DFT results

Q: What does PBEsol give for a neutral gallium vacancy in GaAl2 in No. 12 (36 atoms/cell)?
A: The DOS within ~0.4 eV of EF is 0.395 states/eV per atom.

Q: What does TPSS give for Cr substituting for W in NbWSe4 in P-3m1 (1 in 6)?
A: The DOS within ~0.4 eV of EF is 0.408 states/eV per atom.

Q: What does PBE give for a nitrogen-on-carbon substitution in GeSiCSn in No. 160 (1 of 7 replaced)?
A: The DOS within ~0.4 eV of EF is 0.126 states/eV per atom.

Q: What does optB88-vdW give for dihafnium sulfide (Hf2S) in No. 194?
A: The DOS within ~0.4 eV of EF is 0.425 states/eV per atom.

Task: estimate the PBEsol result for TaMo3N4 in No. 187.
Answer: DOS within ~0.4 eV of EF 0.347 states/eV per atom

Q: What does r2SCAN give for N substituting for C in Ti3AlC in R-3m (1 in 7)?
A: The DOS within ~0.4 eV of EF is 0.659 states/eV per atom.

Q: What does AM05 give for Li4RhH4 in No. 87?
A: The DOS within ~0.4 eV of EF is 0.141 states/eV per atom.

Task: estimate the PBE result for a neutral silicon vacancy (site 1 of 2) in ordered Pt2Ge0.25Si0.75 in No. 10 (24 atoms/cell).
Answer: DOS within ~0.4 eV of EF 0.324 states/eV per atom

Q: What does LDA give for a zinc-on-palladium substitution in ThPd4Al8 in No. 139 (x_Zn = 25%)?
A: The DOS within ~0.4 eV of EF is 0.324 states/eV per atom.

Task: estimate the PBE result for a niobium-on-zirconium substitution (next to 3 Ge and 4 Si) in ordered ZrSi0.5Ge0.5 in No. 11 (x_Nb = 12.5%).
Answer: DOS within ~0.4 eV of EF 0.354 states/eV per atom

Q: What does LAK give for LiAuSn2 in P-3m1?
A: The DOS within ~0.4 eV of EF is 0.342 states/eV per atom.

Task: estimate the TPSS result for TaNbVN3 in No. 38.
Answer: DOS within ~0.4 eV of EF 0.147 states/eV per atom

Q: What does WC give for B2 cobalt aluminide (remark: doubtful)?
A: The DOS within ~0.4 eV of EF is 0.438 states/eV per atom.

Q: What does AM05 give for a germanium-on-silicon substitution (next to 2 Co, 2 Ni and 6 Si) in CoNi3Si8 in No. 65 (x_Ge = 6.25%)?
A: The DOS within ~0.4 eV of EF is 0.220 states/eV per atom.

Q: What does LDA give for the neutral hydrogen interstitial in Sn2Si4C5Ge in No. 156 (36 atoms/cell)?
A: The DOS within ~0.4 eV of EF is 0.084 states/eV per atom.

Task: estimate the optB86b-vdW result for TiMo2SiC4 in P3m1.
Answer: DOS within ~0.4 eV of EF 0.500 states/eV per atom

Task: estimate the GFN1-xTB (tight binding) result for NbW3Se8 in P-6m2.
Answer: DOS within ~0.4 eV of EF 0.320 states/eV per atom

Task: estimate the PBEsol result for S substituting for N (site 3 of 3) in HfZrTiN3 in C2 (1 in 15).
Answer: DOS within ~0.4 eV of EF 0.394 states/eV per atom

Task: estimate the PBE result for a neutral W vacancy in MoW2N3 in R32 (24-atom cell).
Answer: DOS within ~0.4 eV of EF 0.447 states/eV per atom

Q: What does LDA give for Mo3ReS5Se3 in No. 6?
A: The DOS within ~0.4 eV of EF is 0.251 states/eV per atom.

Q: What does r2SCAN give for an iron-on-nickel substitution in CaF2-type nickel disilicide (1 of 16 replaced) (remark: doubtful)?
A: The DOS within ~0.4 eV of EF is 0.253 states/eV per atom.

Task: estimate the PBE+rVV10L result for a neutral niobium vacancy in WC-type niobium nitride in No. 187 (36 atoms/cell).
Answer: DOS within ~0.4 eV of EF 0.212 states/eV per atom

Task: estimate the PBEsol result for Ge substituting for Al (site 4 of 5) in TiMoAl10 in P312 (1 in 30) (remark: doubtful).
Answer: DOS within ~0.4 eV of EF 0.434 states/eV per atom

Q: What does PW91 give for β-diniobium nitride?
A: The DOS within ~0.4 eV of EF is 0.417 states/eV per atom.

Task: estimate the LDA result for a phosphorus-on-sulfur substitution in ordered PtS0.5SeTe0.5 in No. 156 (1 of 4 replaced).
Answer: DOS within ~0.4 eV of EF 0.292 states/eV per atom

Q: What does LDA give for PdNi in No. 166?
A: The DOS within ~0.4 eV of EF is 1.587 states/eV per atom, the spin polarisation near the Fermi level is -51.47 % and the maximum local spin moment is 0.764 μ_B.

Task: estimate the PBEsol result for As substituting for Si (next to 6 Mn and 3 Ta) in TaMnSi in P31m (1 in 9).
Answer: DOS within ~0.4 eV of EF 0.713 states/eV per atom, spin polarisation near the Fermi level 9.79 %, total magnetization of the cell 4.773 μ_B and maximum local spin moment 0.668 μ_B

Task: estimate the optB88-vdW result for TiNb2Co4Al5 in No. 6.
Answer: DOS within ~0.4 eV of EF 0.786 states/eV per atom

Q: What does PBE give for niobium disilicide (NbSi2) in No. 151?
A: The DOS within ~0.4 eV of EF is 0.325 states/eV per atom.

Task: estimate the AM05 result for an oxygen-on-nitrogen substitution (site 6 of 6) in Hf2TiNb3N6 in No. 156 (x_O = 16.7%).
Answer: DOS within ~0.4 eV of EF 0.354 states/eV per atom

Task: estimate the PBE+rVV10L result for an antimony-on-tellurium substitution (site 1 of 4) in ordered W0.5Mo0.5Te2 in No. 11 (x_Sb = 6.25%).
Answer: DOS within ~0.4 eV of EF 0.326 states/eV per atom

Task: estimate the r2SCAN result for ThCr2Si2-type BaRh2As2 in I4/mmm.
Answer: DOS within ~0.4 eV of EF 0.626 states/eV per atom